At the DFT-LDA level, Y-doped wurtzite Al0.75Sc0.25N with Y on 8.33% of cation sites ((0001) film, ε_xx = ε_yy = 0%, single SQS cell (Al32Sc12Y4N48)) (remark: not checked against measurements) shows a stiffened longitudinal acoustic velocity along c of 8.49 km s⁻¹.
At the harmonic transition-state theory on rev-vdW-DF2 level, the surface step BBB(ads) → B2(ads) + B(ads) on CsCl-structured RuSi(110) with mixed Ru/Si termination (remark: this method missed its lab check on barriers; the saddle has no imaginary mode on a rigid slab; the surface itself rearranges) shows a log10 k_b (s⁻¹ per site, unit coverages) at 300 °C of 7.3.
According to r2SCAN+rVV10//rev-vdW-DF2, the reaction Ti(C6H6)* → Ti(cyclo[CCHCHCHCHCH])* + H* on Si-terminated TiSi(210) (axes b < c < a) (remark: the same calculation in rev-vdW-DF2 missed its lab check; the barrier may be too low, as DFT didn't follow the whole path) has a forward activation barrier from the adsorbed reactant of 1.14 eV.
At the DD-PBE0 on HSE06 geometries level, Au on Si's site next to N on Si's site in diamond cubic Si [Fd-3m] (charge 0, spin 1, about C3v symmetry, nucleus: Si with 4 Si at 2.34 to 2.36 Å, 3.82 Å from the atom with the most spin, mean of 3 alike) (remark: the ground state is unsure; the isotropic part lacks core polarization) shows a ²⁹Si Fermi contact term of 2.68 MHz and an anisotropic HF interaction constant b for ²⁹Si (defined by A∥ = a + 2b) of 0.39 MHz.
At the r2SCAN+rVV10 on rescaled r2SCAN geometries level, H migration by the interstitial mechanism in Ru [P63/mmc] (remark: the same calculation in r2SCAN missed its lab check on activation energies) shows a [001] migration barrier ΔE_mig without zero-point vibrational energy (ZPVE) of 0.52 eV and an activation energy for migration parallel to [001] including r2SCAN zero-point energy of 0.57 eV.
According to DFT (r2SCAN), an In atom (bonded to 5 O; 3.33 Å from the defect) at interstitial H (charge -1; as a hydroxyl; nearest metals In at 2.6 Å, In at 2.7 Å, In at 2.9 Å, Ga at 3.1 Å and In at 3.3 Å) in a-InGaZnO4 (low density, 5.53 g/cc) (remark: such values missed their lab check, which had only other elements; a learned potential made the glass; metals trap two of the electrons, and in HSE06 such forms are almost never as stable as charge +1) has a C_Q(¹¹⁵In) of -192 MHz and a quadrupole asymmetry parameter η of 0.74.
According to r2SCAN ΔSCF, Si on Al's site next to a vacancy of Al in wurtzite AlN [P63mc] (charge -2, atom: N with 3 Al at 1.78 to 1.80 Å, 2.1 Å from the defect) (remark: such values missed their lab check) has a N 1s core-electron binding energy shift (ΔCEBE) relative to the pristine lattice of -2.64 eV, a N 1s BE shift due to initial-state effects, relative to the perfect lattice of -2.56 eV and a final-state contribution to the N 1s core-level shift relative to the perfect crystal of -0.08 eV.
According to HISS, a Si DB backed by three N atoms near the interface of Si3N4 with the polar faces of Al0.25Ga0.75N (5.1 Å into the amorphous Si3N4 from interface 2, the N face, (000-1), of Al0.25Ga0.75N against Si3N4, total charge 0, reaction: Si-H + H′2 → Si-H′ + HH′) (remark: one path at one site in one model; not checked against measurements) has a forward reaction barrier of 2.53 eV.
According to DFT (r2SCAN), an In dangling bond (backed by two P and one O) near the interface of HfO2 on In-terminated InP(001) (0.9 Å into the InP from interface 2, the lower cation-terminated (001) face of InP against HfO2, total charge 0, reaction: In• + H2 → In-H + H) (remark: one path at one site in one model; the released atom ends up bonded, not free; only H's modes are counted; not checked against measurements) has a ZPE(TS) − ZPE(initial state), H isotope of -0.127 eV, a forward-barrier shift from zero-point motion with deuterium of -0.090 eV, a zero-point correction to the reverse barrier with hydrogen of -0.112 eV, a zero-point contribution to the barrier of the back reaction with deuterium of -0.079 eV, a ZPE correction to the reaction energy (H) of -0.015 eV and a zero-point vibrational energy (ZPVE) correction to the energy of reaction, deuterium case of -0.011 eV.
According to scalar-relativistic r2SCAN, a neutral I atom interacting with a neutral W atom in vacuum (most stable electronic state found within the spin-unrestricted approach) has a number of excess majority-spin electrons at a distance of 1.8 Å of 5, a number of excess majority-spin electrons at a distance of 2 Å of 5, a number of excess majority-spin electrons at a distance of 2.2 Å of 5 and a number of excess majority-spin electrons at a distance of 2.4 Å of 5.
At the HISS level, Ru_Hf in monoclinic hafnium dioxide [#14] (M_tot = 0 μ_B at q = -2, M_tot = 1 μ_B at q = -3) (remark: a lower electronic state was found; one charge is never the lowest (negative U); from an extrapolated curve; such values missed their lab check) shows a reorganization energy in charge state -3, from the optimized geometry of charge state -2 of 2.05 eV.
At the CCSD(T)//ωB97X-D3(BJ) level, gaseous IrCl(NH2) (name: amidochloroiridium) (remark: not checked against measurements; a ground state's spin is unsure; spin-contaminated) shows an ionization energy without geometry relaxation of 8.95 eV, an adiabatic ionization potential of 8.81 eV, a vertical EA of 1.88 eV and an electron affinity E(optimized neutral) − E(optimized anion) of 2.21 eV.
At the ωB97M-V/SMD//B3LYP-D4 level, Si–Si bond scission by aqueous OH⁻ in SiH(GeH3)2-SiH3 (SiGe cluster model) (microsolvated by 3 extra waters, 1 mol/L etchant, associative route) (remark: this method missed its lab check; in ωB97M-V/SMD it lies below a neighboring minimum, so is no barrier from that side) shows a ΔG(separated reactants → H-transfer TS3) at 25 °C of 41.3 kJ mol⁻¹.
At the r2SCAN-D4//ωB97X-D3(BJ) level, gas-phase dissociative attachment (e + ZrF2(OH) → OH⁻ + ZrF2) (remark: not checked against measurements; a ground state's spin is unsure) shows a thermochemical threshold E_th(0 K) of 4.01 eV.
At the rev-vdW-DF2 on r2SCAN+rVV10 geometries level, one HCl molecule in H-free amorphous silicon oxycarbide with 9 at.% C (Si42C10O64 model) (passing through a ring of 7 Si and 7 O at one periodic cell's bottleneck, centred 2.33 Å from the nearest atom of the undisturbed structure, closest contact 2.19 Å between H of the gas and O of the glass) (remark: not checked against measurements; the glass is a bond-switching model; for the intact gas, which may also react with the glass) shows an overall permeation barrier along the optimal minimum-energy path (MEP) through the glass, referenced to the isolated gas species of 1.17 eV and a diffusion activation energy E_D (maximum along the most favourable pathway through the glass, measured from the most stable site) of 1.60 eV.
At the PBE0-D3(BJ) level, the gas-phase reaction BF2Cl → BF2 + Cl (remark: not checked against measurements) shows a DH_298 (bond dissociation enthalpy) of 503.2 kJ mol⁻¹ and a ΔrS(298 K, 1 bar) of 136 J/(mol K).
At the hybrid DFT (HSE06) level, La_Mg in Mg1 Se8 Zn7 [#216] (ordered alloy, elemental reference states for all atomic chemical potentials) (remark: a hybrid suits this metal reservoir poorly; not checked against measurements) shows a defect formation energy with E_F halfway between the VBM and CBM of -0.41 eV, a lowest-formation-energy charge state at midgap of 1 e and a formation energy (charge +1, Fermi level at VBM) of -1.66 eV.
According to DD-r2SCAN, the O_i–C_N center in beta-trisilicon tetranitride (energetically preferred configuration in each charge state) (remark: not checked against measurements) has an Ω_rel at q = 0 of 4.9 Å³.
According to r2SCAN+rVV10, a full inhibitor layer of butanoic acid (bound by nPrCOOH → C4H7O2* + ½ H2) on clean (100) surface of TiN (lateral cell area 1.78 nm², 5.6 molecules per square nanometre) (remark: its electronic state is in doubt) has a surface work function of 3.05 eV.
According to r2SCAN ΔSCF on r2SCAN+rVV10 geometries, a surface Ti atom (bonded to 5 O; 0.1 Å below the surface's top heavy atom; one of 8 alike) of bare tetragonal SrTiO3(001), TiO2-ended (remark: its lab check passed, but had no case like this; the real surface's full reconstruction is left out; its calibration, in a metal, may not carry over; less sure for a transition metal in a compound) has a Ti 2p3/2 binding energy (referenced to the vacuum level, calibrated to one measured line) of 461.84 eV.
At the hybrid DFT (HSE06) level, an O vacancy with added Cl near the interface of orthorhombic Hf0.5Zr0.5O2(100) on amorphous SiO2 (0.3 Å into the orthorhombic Hf0.5Zr0.5O2 from interface 1) (remark: one site in one model) shows a M_tot (spin) for charge state 0 of 1 Bohr magnetons, a shortest bond length of the Cl atom, to Hf, charge state 0 of 2.461 angstrom, a q_IAO(Cl), charge state 0 of -0.26 e and a Hirshfeld spin on the main spin-bearing atom, Zr, q = 0 of 0.69 Bohr magnetons.
According to DLPNO-CCSD(T)/CBS//B3LYP-D4 plus ωB97M-V/SMD solvation, the aqueous-phase reaction between H2O and Si(OH)3(OS(O)2(OH)) producing H2SO4 and Si(OH)4 (1 M undissociated species in pure water, implicit solvent only) (remark: checked against only a few measurements) has a reaction Gibbs energy Δ_rG at 25 °C of -13.0 kJ mol⁻¹.
At the r2SCAN+rVV10//rev-vdW-DF2 level, the decomposition of surface-bound C2H4 to 2 surface-bound CH2 fragments on the Co(0001) facet (remark: not checked against measurements) shows a Δ_rE for separately adsorbed species of 0.84 eV.
According to r2SCAN+rVV10, Bi adatom on free-standing O-doped 1H-MoS2 monolayer (one upper-face S replaced by O) (at its adsorption site for approach from above) (remark: this method missed its lab check) has a z coordinate relative to the sheet's mid-plane of 3.95 angstrom.